Calculated properties

HSE06 gives In1 N3 Sc2 [P$\bar{3}$m1] a calculated band gap of 2.2 eV.
PBE predicts that Pb2 S1 Se2 Sn1 [Immm] has a lowest Γ-point phonon frequency excluding acoustic modes (imaginary reported as negative) of -95.91 1/cm.
SevenNet-l3i5 (machine-learned potential) predicts that Mg6S3Se2Te [P4/mmm] has a lowest Γ-point phonon frequency excluding acoustic modes (imaginary reported as negative) of -89.38 1/cm.
MACE-MPA-0 (machine-learned potential) gives Al9 Nb1 Ta1 Ti1 [Fmm2] a G$_{VRH}$ of 106.1 GPa and a Young's modulus (Voigt–Reuss–Hill average) of 257.6 GPa.
SCAN predicts that half-Heusler LuPtBi [F-43m] has a DOS within ~0.2 eV of E$_F$ of 0.058 states/eV per atom.
PBEsol gives ordered PtGe$_{0.375}$Si$_{0.625}$ [Pm] an a-axis length of 5.664 Å, a unit-cell parameter b of 3.625 Å, a c lattice constant of 12.02 Å, a volumetric mass density of 12.92 g cm⁻³, a mean nearest-neighbour (NN) spacing of 2.445 Å and an angle between the a and c axes of the conventional cell of 90.07 degrees.
PBEsol gives CoPt3Ni2 [C2/m] (+1.5% biaxial strain in the (001) plane) a largest Pt–ligand distance in the first coordination shell of 2.714 Å and a (001) out-of-plane strain of -1.368 %.
HSEsol predicts that Mn2 S3 Zn1 [Immm] (under uniaxial strain of +4.5% in the [001] direction, other dimensions fixed) (remark: not the ground state) has a total magnetic moment per atom of 1.7 μ_B/atom.
LDA gives Br1 In2 Sb1 [P$\bar{6}$m2] a DOS within ~0.2 eV of E$_F$ of 0.282 states/eV per atom.
PBEsol+U gives O6 Pb2 Sn1 Ti1 [Fm$\bar{3}$m] (biaxial ε$_∥$ = -0.75%, (001) plane) a hole eff. mass (directional harmonic avg.) of 0.505 m0, a total energy per atom referenced to zero strain of 1.453 meV/atom and a half-trace of the in-plane stress tensor (compression negative) of -2.520 GPa.
PBEsol gives Al1 Ga5 Sb6 [P3m1] (remark: doubtful: the gap is so narrow that the bands may be crossed or inverted) a calculated min. direct gap of 0.087 eV.
PBEsol gives Al1 B1 In2 O6 Zr1 [R3m] (remark: doubtful: it relaxed to a cell whose proportions differ from the given one's by over 8%) an E$_{form}$ of -2.2 eV per atom.
PBEsol gives BaSrHf2O6 [Fm-3m] (remark: doubtful) a hole eff. mass (directional harmonic avg.) of 1.194 m0.
PBEsol predicts that Sn1 Ti6 Zn1 [P$\bar{6}$m2] has a lowest Γ-point phonon frequency excluding acoustic modes (imaginary reported as negative) of 111.5 1/cm.
PET-OMat-S+D3(BJ) (machine-learned potential) gives ordered W$_{0.5}$Mo$_{0.5}$S$_{0.75}$Se$_{1.25}$ [Cm] ((100)-plane biaxial strain: +2%, cell clamped out of plane) a total energy per atom referenced to zero strain of 11.03 meV/atom and a half-trace of the in-plane stress tensor (compression negative) of 4.475 GPa.
PBEsol predicts that ordered Mg$_{0.2}$Hg$_{0.8}$S$_{0.8}$Se$_{0.2}$ [R3m] has an E$_{form}$ of -0.4 eV per atom.